Computed values

Ti2NiF9 (P-3m1) / CHGNet 0.3.0 (machine-learned potential) / bulk modulus: 91 GPa